Task: estimate the DFT (r2SCAN) result for UNi4Zn [F-43m].
Answer: number of 6d electrons per uranium atom in filled states 3.7, mean energy of the filled uranium 6d states measured from the Fermi level -3.40 eV, number of 5f electrons per uranium atom in filled states 3.0, mean energy of the filled uranium 5f states measured from the Fermi level -1.07 eV, number of 3d electrons per nickel atom in filled states 8.8 and mean energy of the filled nickel 3d states measured from the Fermi level -2.15 eV

Task: estimate the r²SCAN+rVV10 result for C9H5ClN2O2 [P-1, #2].
Answer: number of 2p electrons per nitrogen atom in filled states 3.5, barycentre of the filled part of the N 2p band referenced to the valence band edge Ev -4.00 eV, number of 3p electrons per chlorine atom in filled states 5.0 and barycentre of the filled part of the Cl 3p band referenced to the valence band edge Ev -3.79 eV

Task: estimate the DFT (r2SCAN) result for In7Ni2La3 [Cmmm, #65].
Answer: number of 5d electrons per lanthanum atom in filled states 2.2, mean energy of the filled lanthanum 5d states measured from the Fermi level -1.91 eV, number of 4f electrons per lanthanum atom in filled states 0.1, mean energy of the filled lanthanum 4f states measured from the Fermi level -1.31 eV, number of 3d electrons per nickel atom in filled states 8.9 and mean energy of the filled nickel 3d states measured from the Fermi level -1.67 eV

Q: What does DFT (r2SCAN) give for La2NBr2F [Ibam, #72]?
A: The number of 5d electrons per lanthanum atom in filled states is 1.4, the barycentre of the filled part of the La 5d band referenced to the valence band edge Ev is -2.36 eV, the number of 4f electrons per lanthanum atom in filled states is 0.2, the barycentre of the filled part of the La 4f band referenced to the valence band edge Ev is -1.13 eV, the number of 2p electrons per nitrogen atom in filled states is 3.8 and the barycentre of the filled part of the N 2p band referenced to the valence band edge Ev is -0.60 eV.

Q: What does DFT (r2SCAN) give for FeZn4Se5 [R3m, #160]?
A: The number of 3d electrons per zinc atom in filled states is 10, the barycentre of the filled part of the Zn 3d band referenced to the valence band edge Ev is -7.32 eV, the number of 3d electrons per iron atom in filled states is 6.4, the barycentre of the filled part of the Fe 3d band referenced to the valence band edge Ev is -3.12 eV, the number of 4p electrons per selenium atom in filled states is 5.1 and the barycentre of the filled part of the Se 4p band referenced to the valence band edge Ev is -3.43 eV.

Task: estimate the DFT (r2SCAN) result for K2GeO3 [Cmc2_1, #36].
Answer: number of 2p electrons per oxygen atom in filled states 5.2 and barycentre of the filled part of the O 2p band referenced to the valence band edge Ev -1.47 eV

Q: What does r²SCAN+rVV10 give for BiSnSr2As [P2_1/m, #11]?
A: The number of 5s electrons per tin atom in filled states is 1.6, the barycentre of the filled part of the Sn 5s band referenced to the valence band edge Ev is -7.09 eV, the number of 5p electrons per tin atom in filled states is 2.8, the number of 6s electrons per bismuth atom in filled states is 1.8, the barycentre of the filled part of the Bi 6s band referenced to the valence band edge Ev is -10.65 eV and the number of 6p electrons per bismuth atom in filled states is 3.9.

Q: What does r²SCAN+rVV10 give for ZrU2K2Se6 [C2/m, #12]?
A: The number of 4p electrons per selenium atom in filled states is 4.6 and the mean energy of the filled selenium 4p states measured from the Fermi level is -3.47 eV.

Q: What does DFT (r2SCAN) give for Ni2SrAsP [I4mm, #107]?
A: The number of 3p electrons per phosphorus atom in filled states is 4.1 and the mean energy of the filled phosphorus 3p states measured from the Fermi level is -4.17 eV.

Task: estimate the r²SCAN+rVV10 result for Ca2CdCl6 [C2/m].
Answer: number of 4d electrons per cadmium atom in filled states 10, barycentre of the filled part of the Cd 4d band referenced to the valence band edge Ev -6.33 eV, number of 3p electrons per chlorine atom in filled states 5.7 and barycentre of the filled part of the Cl 3p band referenced to the valence band edge Ev -1.23 eV

Task: estimate the DFT (r2SCAN) result for CaAl2GeO6 [R-3].
Answer: number of 3p electrons per aluminum atom in filled states 0.6, barycentre of the filled part of the Al 3p band referenced to the valence band edge Ev -3.13 eV, number of 4s electrons per germanium atom in filled states 0.6, barycentre of the filled part of the Ge 4s band referenced to the valence band edge Ev -6.83 eV, number of 4p electrons per germanium atom in filled states 1.0 and barycentre of the filled part of the Ge 4p band referenced to the valence band edge Ev -3.90 eV

Q: What does r²SCAN+rVV10 give for PaCs2I5F [I4mm, #107]?
A: The number of 5p electrons per iodine atom in filled states is 5.4, the barycentre of the filled part of the I 5p band referenced to the valence band edge Ev is -2.89 eV, the number of 2p electrons per fluorine atom in filled states is 5.3 and the barycentre of the filled part of the F 2p band referenced to the valence band edge Ev is -6.38 eV.

Task: estimate the DFT (r2SCAN) result for Ra2ZnGe2O7 [P-421m].
Answer: number of 3d electrons per zinc atom in filled states 9.9, barycentre of the filled part of the Zn 3d band referenced to the valence band edge Ev -3.79 eV, number of 4s electrons per germanium atom in filled states 0.5, barycentre of the filled part of the Ge 4s band referenced to the valence band edge Ev -6.57 eV, number of 4p electrons per germanium atom in filled states 1.0 and barycentre of the filled part of the Ge 4p band referenced to the valence band edge Ev -3.53 eV

Q: What does r²SCAN+U give for AmFeBaNaO6 [F-43m, #216]?
A: The number of 5p electrons per barium atom in filled states is 5.9, the barycentre of the filled part of the Ba 5p band referenced to the valence band edge Ev is -10.73 eV, the number of 3d electrons per iron atom in filled states is 5.6, the barycentre of the filled part of the Fe 3d band referenced to the valence band edge Ev is -5.87 eV, the number of 6d electrons per americium atom in filled states is 1.7 and the barycentre of the filled part of the Am 6d band referenced to the valence band edge Ev is -3.39 eV.

Task: estimate the r²SCAN+rVV10 result for AuFrH2 [R-3m, #166].
Answer: number of 5d electrons per gold atom in filled states 9.7, barycentre of the filled part of the Au 5d band referenced to the valence band edge Ev -1.74 eV, number of 1s electrons per hydrogen atom in filled states 1.4 and barycentre of the filled part of the H 1s band referenced to the valence band edge Ev -1.77 eV

Task: estimate the DFT (r2SCAN) result for Sn3PtCa4 [Pmm2, #25].
Answer: number of 5d electrons per platinum atom in filled states 9.4, mean energy of the filled platinum 5d states measured from the Fermi level -3.02 eV, number of 5s electrons per tin atom in filled states 1.6, mean energy of the filled tin 5s states measured from the Fermi level -7.49 eV, number of 5p electrons per tin atom in filled states 3.6 and mean energy of the filled tin 5p states measured from the Fermi level -2.26 eV

Task: estimate the DFT (r2SCAN) result for Ga2Ir2Si [P-3m1, #164].
Answer: number of 3p electrons per silicon atom in filled states 2.6 and mean energy of the filled silicon 3p states measured from the Fermi level -4.99 eV

Q: What does DFT (r2SCAN) give for BaNa2SiO4 [I-42m, #121]?
A: The number of 5p electrons per barium atom in filled states is 5.9, the barycentre of the filled part of the Ba 5p band referenced to the valence band edge Ev is -10.84 eV, the number of 3p electrons per silicon atom in filled states is 0.9, the barycentre of the filled part of the Si 3p band referenced to the valence band edge Ev is -3.16 eV, the number of 2p electrons per oxygen atom in filled states is 5.3 and the barycentre of the filled part of the O 2p band referenced to the valence band edge Ev is -1.65 eV.

Q: What does DFT (r2SCAN) give for Ca3Zn2Ge2 [C2/m]?
A: The number of 3d electrons per zinc atom in filled states is 10, the mean energy of the filled zinc 3d states measured from the Fermi level is -7.51 eV, the number of 4s electrons per germanium atom in filled states is 1.7, the mean energy of the filled germanium 4s states measured from the Fermi level is -8.20 eV, the number of 4p electrons per germanium atom in filled states is 4.0 and the mean energy of the filled germanium 4p states measured from the Fermi level is -2.01 eV.

Q: What does r²SCAN+U give for Cu4BrCl5 [Pmmn, #59]?
A: The number of 3d electrons per copper atom in filled states is 9.6, the barycentre of the filled part of the Cu 3d band referenced to the valence band edge Ev is -2.89 eV, the number of 4p electrons per bromine atom in filled states is 5.5, the barycentre of the filled part of the Br 4p band referenced to the valence band edge Ev is -2.73 eV, the number of 3p electrons per chlorine atom in filled states is 5.5 and the barycentre of the filled part of the Cl 3p band referenced to the valence band edge Ev is -3.57 eV.

Q: What does r²SCAN+rVV10 give for CrAuSrTe3 [P2_1/m, #11]?
A: The number of 5p electrons per tellurium atom in filled states is 4.7 and the mean energy of the filled tellurium 5p states measured from the Fermi level is -3.22 eV.

Task: estimate the r²SCAN+rVV10 result for Cu3SbTe4 [Pmn21].
Answer: number of 3d electrons per copper atom in filled states 9.8, mean energy of the filled copper 3d states measured from the Fermi level -2.71 eV, number of 5s electrons per antimony atom in filled states 1.7, mean energy of the filled antimony 5s states measured from the Fermi level -10.28 eV, number of 5p electrons per antimony atom in filled states 2.9 and number of 5s electrons per tellurium atom in filled states 1.8

Task: estimate the DFT (r2SCAN) result for UCe2N4 [Pbam, #55].
Answer: number of 5d electrons per cerium atom in filled states 1.5, mean energy of the filled cerium 5d states measured from the Fermi level -3.50 eV, number of 4f electrons per cerium atom in filled states 1.1, mean energy of the filled cerium 4f states measured from the Fermi level -0.86 eV, number of 6d electrons per uranium atom in filled states 1.8 and mean energy of the filled uranium 6d states measured from the Fermi level -4.02 eV

Q: What does DFT (r2SCAN) give for Rh3Mg4 [I4/mmm, #139]?
A: The number of 4d electrons per rhodium atom in filled states is 8.9 and the mean energy of the filled rhodium 4d states measured from the Fermi level is -1.78 eV.